First-principles data

CrLi$_{2}$N$_{3}$Sr (Pbca) by r²SCAN -> formation energy -0.93 eV/atom